Calculated properties

At the DFT-PBEsol level, ordered Sc0.25Ga0.5Al0.25N (space group Pm) shows a mean distance from the Sc site to its 4 nearest neighbours of 2.057 Å.